- rutile (titanium(IV) oxide), Cu-on-Ti substitution, charge 0, spin 3/2, about C1 symmetry, nucleus: Ti with 6 O at 1.88 to 2.10 Å, 3.49 Å from the atom with the most spin: r2SCAN on HSE06 geometries (remark: hardly checked against measurements for such a metal; a lower, rearranged state exists; in a test radical the isotropic part was over 25% off the all-electron value) A_iso(⁴⁷Ti) -0.56 MHz, dipolar hyperfine constant T for ⁴⁷Ti (A∥ = a_iso + 2T) -0.15 MHz
- monoclinic hafnium dioxide in P21/c, No. 14, Ti interstitial, charge +3, spin 1/2, about C1 symmetry, nucleus: Ti with 6 O at 1.89 to 2.67 Å and 2 Hf at 2.57 to 2.69 Å, part of the defect and with the most spin: DD-PBE0 on HSE06 geometries (remark: transition-metal guests' couplings missed their lab check; much of the isotropic part may be the PAW potential's error; the orbital term is left out, and may be large) A_iso(⁴⁷Ti) 16.6 MHz
- antiferrodistortive strontium titanium oxide, Al-on-Ti substitution, charge 0, spin 1/2, about C1 symmetry, nucleus: Ti with 6 O at 1.82 to 2.16 Å, 2.16 Å from the atom with the most spin: HSE (remark: this charge is never the stable one; some of the distortion may be the host's own) A_iso(⁴⁷Ti) 2.43 MHz, dipolar hyperfine constant T for ⁴⁷Ti (A∥ = a_iso + 2T) -0.17 MHz, Voronoi spin population of the atom -0.020 electrons, atomic s spin population ρ_s (PAW sphere) -0.001 electrons, N_p↑ − N_p↓ in the atom's PAW sphere -0.002 electrons, d-projected spin magnetization within the atom's PAW sphere -0.017 electrons
- 4H-carborundum, Ti-vacancy pair (Ti_{Si}–V_{Si}), 4H polytype, charge -2, spin 1, on the hexagonal site of Si and the quasi-cubic site of Si, about Cs symmetry, nucleus: Ti with 4 C at 1.85 to 2.10 Å, part of the defect, 4.4 Å from the atom with the most spin: HSE (remark: transition-metal guests' couplings missed their lab check) A_iso(⁴⁷Ti) 0.15 MHz, dipolar hyperfine constant T for ⁴⁷Ti (A∥ = a_iso + 2T) 0.09 MHz